Relaxed structures from a DFT study of Co(MeCp)2 adsorbed on hydroxylated α-Al2O3(0001), with 15.3 bridging OH per nm²

They can include metastable forms and reference structures, such as a clean host or a free molecule. Learned potentials proposed many of the starting structures, and made any amorphous part.

A slab (Al49C12CoH35O84, net moment 1 μB), relaxed in r2SCAN+rVV10 with the first 35 atoms held:
181
Lattice="12.5758 0 0 -6.2879 10.891 0 0 0 28" pbc="T T F"
Al 0.001 0 5
Al 8.085 1.556 5
Al 3.594 3.112 5
Al -0.897 4.668 5
Al 7.187 6.224 5
Al 2.696 7.78 5
Al -1.796 9.335 5
O 11.002 0.59 5.137
O 1.299 1.069 5.137
O 3.871 1.453 5.137
O 6.511 2.146 5.137
O 9.383 2.625 5.137
O -0.621 3.009 5.137
O 2.019 3.702 5.137
O 4.892 4.181 5.137
O 7.464 4.565 5.137
O -2.472 5.258 5.137
O 0.401 5.737 5.137
O 2.972 6.121 5.137
O 5.612 6.814 5.137
O -4.091 7.293 5.137
O -1.519 7.677 5.137
O 1.121 8.369 5.137
O 3.994 8.848 5.137
O 6.565 9.233 5.137
O -3.37 9.925 5.137
O -0.498 10.404 5.137
O 2.074 10.789 5.137
Al 5.391 1.038 6.002
Al 0.899 2.594 6.002
Al 8.984 4.149 6.002
Al 4.492 5.705 6.002
Al 0.001 7.261 6.002
Al -4.49 8.817 6.002
Al 3.594 10.373 6.002
Al 2.695 0.52 6.28
Al 10.78 2.075 6.281
Al 6.289 3.631 6.281
Al 1.797 5.187 6.281
Al -2.694 6.742 6.28
Al 5.39 8.299 6.281
Al 0.899 9.854 6.281
O 4.275 0.066 7.28
O 6.789 0.56 7.278
O 9.598 0.933 7.28
O -0.217 1.622 7.281
O 2.297 2.116 7.278
O 5.107 2.489 7.279
O 7.868 3.177 7.282
O 10.382 3.67 7.278
O 0.614 4.045 7.278
O 3.377 4.733 7.281
O 5.891 5.227 7.279
O 8.699 5.6 7.279
O -1.115 6.288 7.28
O 1.399 6.783 7.279
O 4.208 7.156 7.279
O 6.97 7.845 7.281
O -3.093 8.338 7.276
O -0.283 8.712 7.277
O 2.479 9.401 7.281
O 4.992 9.894 7.279
O -4.776 10.268 7.279
Al -0.897 4.667 8.15
Al -1.795 9.334 8.146
Al 0.001 -0.001 8.151
Al 8.086 1.553 8.154
Al 3.595 3.111 8.152
Al 7.187 6.221 8.151
Al 2.696 7.778 8.151
Al 5.387 1.039 8.611
Al 0.896 2.595 8.611
Al 8.979 4.149 8.612
Al 4.489 5.706 8.613
Al -0.001 7.261 8.61
Al -4.496 8.818 8.61
Al 3.59 10.373 8.613
O 8.36 0.121 9.467
O 11.186 0.477 9.469
O 1.112 0.965 9.466
O 3.867 1.68 9.46
O 6.693 2.032 9.473
O 9.197 2.52 9.468
O -0.623 3.232 9.464
O 2.202 3.591 9.468
O 4.706 4.077 9.468
O 7.463 4.789 9.466
O -2.29 5.144 9.467
O 0.214 5.63 9.464
O 2.969 6.345 9.463
O 5.797 6.702 9.469
O 8.298 7.189 9.466
O -1.522 7.899 9.459
O 1.303 8.26 9.47
O 3.808 8.743 9.466
O 6.564 9.456 9.466
O -3.191 9.81 9.466
O -0.682 10.298 9.46
Al 2.695 0.52 10.384
Al 10.781 2.073 10.388
Al 6.289 3.629 10.391
Al 1.798 5.186 10.393
Al -2.696 6.741 10.38
Al 5.391 8.296 10.39
Al 0.896 9.853 10.393
Al 12.555 0.019 10.723
Al 8.064 1.576 10.726
Al 3.57 3.134 10.723
Al -0.919 4.685 10.719
Al 7.165 6.243 10.723
Al 2.675 7.797 10.72
Al -1.818 9.355 10.711
O 6.946 0.443 11.621
H 4.818 0.618 11.614
O 9.607 1.101 11.57
O -0.421 1.542 11.628
O 2.446 2 11.611
H 0.333 2.156 11.649
O 5.111 2.655 11.573
O 7.663 3.098 11.631
O -2.043 3.558 11.613
O 0.62 4.215 11.571
O 3.167 4.653 11.627
O 6.042 5.111 11.613
O 8.708 5.772 11.572
O -1.311 6.218 11.612
O 1.538 6.675 11.597
H -0.556 6.832 11.589
O 4.215 7.32 11.566
O 6.764 7.764 11.632
O -2.93 8.221 11.621
O -0.285 8.893 11.575
O 2.281 9.322 11.626
O 5.14 9.778 11.611
H 3.037 9.934 11.642
O -4.769 10.439 11.58
O -2.216 10.887 11.594
H 8.415 3.713 11.655
H 3.913 5.275 11.657
H 7.513 8.383 11.66
H 7.353 0.132 12.434
H 2.838 1.721 12.444
H -1.642 3.27 12.437
H 6.436 4.826 12.44
H -2.486 7.918 12.419
H 5.531 9.493 12.44
H 9.774 1.359 12.476
H 5.261 2.926 12.478
H 0.799 4.459 12.479
H 8.86 6.065 12.471
H 1.858 6.426 12.467
H 4.382 7.554 12.478
H -0.197 9.149 12.497
H -4.631 10.75 12.475
H -0.515 6.827 13.689
H 1.5 8.631 13.7
H -2.806 9.685 13.655
H 5.556 0.465 13.837
C -0.045 7.267 14.557
C 0.996 8.219 14.566
C -2.329 9.999 14.572
C -1.23 10.875 14.667
H -3.985 7.937 15.448
Co -0.678 9.047 15.525
H -2.289 5.985 15.634
C -0.437 7.026 15.919
C 1.285 8.536 15.943
C -2.653 9.556 15.897
C 5.381 0.142 16.063
C -3.786 8.653 16.248
H 2.03 9.243 16.279
H -1.037 5.048 16.446
C -1.473 6.048 16.355
H -4.701 9.234 16.403
H 6.181 0.75 16.458
C 0.453 7.749 16.77
C -1.825 10.271 16.819
H -3.591 8.097 17.166
H -1.893 6.312 17.327
H 0.415 7.77 17.849
H -1.837 10.162 17.893

A slab (Al49C12CoH35O84, net moment 1 μB), relaxed in r2SCAN+rVV10 with the first 35 atoms held:
181
Lattice="12.5758 0 0 -6.2879 10.891 0 0 0 28" pbc="T T F"
Al 0.001 0 5
Al 8.085 1.556 5
Al 3.594 3.112 5
Al -0.897 4.668 5
Al 7.187 6.224 5
Al 2.696 7.78 5
Al -1.796 9.335 5
O 11.002 0.59 5.137
O 1.299 1.069 5.137
O 3.871 1.453 5.137
O 6.511 2.146 5.137
O 9.383 2.625 5.137
O -0.621 3.009 5.137
O 2.019 3.702 5.137
O 4.892 4.181 5.137
O 7.464 4.565 5.137
O -2.472 5.258 5.137
O 0.401 5.737 5.137
O 2.972 6.121 5.137
O 5.612 6.814 5.137
O -4.091 7.293 5.137
O -1.519 7.677 5.137
O 1.121 8.369 5.137
O 3.994 8.848 5.137
O 6.565 9.233 5.137
O -3.37 9.925 5.137
O -0.498 10.404 5.137
O 2.074 10.789 5.137
Al 5.391 1.038 6.002
Al 0.899 2.594 6.002
Al 8.984 4.149 6.002
Al 4.492 5.705 6.002
Al 0.001 7.261 6.002
Al -4.49 8.817 6.002
Al 3.594 10.373 6.002
Al 2.696 0.519 6.281
Al 10.78 2.075 6.281
Al 6.289 3.631 6.281
Al 1.797 5.187 6.281
Al -2.694 6.742 6.281
Al 5.39 8.299 6.28
Al 0.899 9.854 6.28
O 4.275 0.066 7.282
O 6.788 0.559 7.278
O 9.598 0.933 7.279
O -0.216 1.622 7.28
O 2.298 2.116 7.279
O 5.106 2.49 7.279
O 7.869 3.177 7.281
O 10.382 3.67 7.279
O 0.615 4.045 7.28
O 3.377 4.733 7.282
O 5.89 5.227 7.278
O 8.7 5.6 7.278
O -1.114 6.289 7.282
O 1.399 6.782 7.279
O 4.207 7.156 7.278
O 6.97 7.845 7.28
O -3.092 8.339 7.278
O -0.284 8.712 7.279
O 2.478 9.401 7.279
O 4.992 9.895 7.277
O -4.774 10.269 7.278
Al 0.002 0 8.148
Al 7.188 6.222 8.149
Al 2.696 7.779 8.148
Al 8.085 1.554 8.152
Al 3.595 3.111 8.153
Al -0.897 4.666 8.153
Al -1.795 9.334 8.152
Al 5.387 1.04 8.612
Al 0.896 2.596 8.613
Al 8.981 4.149 8.612
Al 4.489 5.706 8.611
Al -0.004 7.261 8.612
Al -4.493 8.817 8.61
Al 3.592 10.376 8.61
O 8.358 0.12 9.461
O 11.187 0.48 9.467
O 1.115 0.966 9.466
O 3.869 1.678 9.465
O 6.694 2.034 9.469
O 9.196 2.519 9.467
O -0.623 3.232 9.466
O 2.203 3.591 9.471
O 4.705 4.077 9.468
O 7.461 4.788 9.463
O -2.289 5.145 9.469
O 0.214 5.632 9.468
O 2.972 6.345 9.468
O 5.791 6.7 9.469
O 8.302 7.185 9.459
O -1.521 7.901 9.466
O 1.304 8.257 9.466
O 3.808 8.744 9.462
O 6.565 9.459 9.458
O -3.189 9.813 9.472
O -0.686 10.3 9.466
Al 2.698 0.52 10.389
Al 10.779 2.073 10.392
Al 6.289 3.63 10.388
Al 1.797 5.187 10.39
Al -2.694 6.74 10.39
Al 5.391 8.299 10.387
Al 0.896 9.854 10.383
Al 12.557 0.018 10.715
Al 8.062 1.577 10.724
Al 3.572 3.135 10.725
Al -0.921 4.687 10.726
Al 7.167 6.242 10.715
Al 2.674 7.799 10.715
Al -1.819 9.355 10.725
O 6.937 0.444 11.61
H 4.827 0.6 11.649
O 9.604 1.097 11.567
O -0.417 1.54 11.627
O 2.451 2 11.616
H 0.332 2.161 11.648
O 5.113 2.66 11.571
O 7.661 3.099 11.627
O -2.05 3.555 11.605
O 0.622 4.212 11.571
O 3.171 4.657 11.633
O 6.044 5.116 11.618
O 8.703 5.772 11.572
O -1.321 6.209 11.629
O 1.551 6.671 11.614
O 4.207 7.343 11.594
O 6.773 7.773 11.592
O -2.943 8.224 11.614
H 7.522 8.392 11.612
O -0.276 8.88 11.569
O 2.279 9.33 11.613
O 5.146 9.78 11.601
H 3.022 9.958 11.588
O -4.768 10.44 11.575
O -2.216 10.878 11.629
H 8.417 3.711 11.653
H 3.924 5.271 11.664
H -0.567 6.824 11.652
H 7.327 0.17 12.443
H 2.859 1.712 12.436
H 6.457 4.822 12.434
H 1.961 6.38 12.432
H -2.55 7.932 12.441
H 9.76 1.3 12.49
H 5.283 2.92 12.476
H -1.694 3.28 12.453
H 0.785 4.472 12.477
H 8.848 6.04 12.48
H 4.322 7.703 12.476
H -0.115 9.147 12.474
H 5.498 9.514 12.457
H -4.633 10.742 12.474
H 11.698 0.527 13.719
H 5.85 6.972 13.689
H 3.333 9.687 13.653
H -4.809 8.818 13.864
C 3.823 10.079 14.534
C 11.2 0.085 14.572
C 6.204 7.424 14.603
C 7.219 8.398 14.695
H 3.92 6.089 15.486
Co 5.476 9.201 15.531
H 2.213 8.036 15.559
C 5.712 7.178 15.928
C 3.5 9.719 15.886
C 11.521 0.324 15.957
C 7.408 8.713 16.089
H -0.26 0.962 16.313
C 4.659 6.183 16.282
C 2.377 8.826 16.293
H 5.106 5.196 16.433
H 1.447 9.398 16.373
H -4.461 9.429 16.481
C 6.525 7.914 16.847
C 4.321 10.496 16.76
H 4.141 6.454 17.203
H 2.561 8.363 17.262
H 4.312 10.45 17.839
H 6.404 7.93 17.92
